Within r2SCAN meta-GGA, the V-Mn-Al compound V3Mn2Al2 (R-3m) is found to have a log moment slope with log volume of 1.75 and a hydrostatic bulk modulus of 115 GPa.
Within r2SCAN+U+rVV10, Tl2SrMnCl6 (R-3) is found to have a nearest neighbours (Mn–Cl) of 2.53 Å, a nearest neighbours (Sr–Cl) of 2.84 Å and a nearest neighbours (Tl–Cl) of 3.19 Å.
Within r2SCAN meta-GGA, Zr8Ga4CN3 (P-3m1) is found to have a unscreened plasma energy of free electrons of 3.27 eV, a least unscreened plasma energy over polarisations of 2.59 eV, a lowest plasmon of 15.33 eV, a sunlight absorbed by an opaque piece of 45 %, a daylight through a 10 nm film of 20 % and a width of hyperbolic range of 0.00 eV.
Within r2SCAN meta-GGA, the rubidium strontium niobium oxide RbSrNbO4 (P21/m) is found to have a mean Bader basin volume (Rb) of 28.7 Å³, a mean Bader basin volume (Sr) of 18.2 Å³, a mean Bader basin volume (Nb) of 11.8 Å³ and a mean Bader basin volume (O) of 20.0 Å³.